Calculated properties

Task: estimate the HSE06 result for the inner-shell 3d5/2 electrons of Ge atoms in GeAsSe [Pnna, no. 52].
Answer: EB referred to the valence-band maximum (VBM) 28.89 eV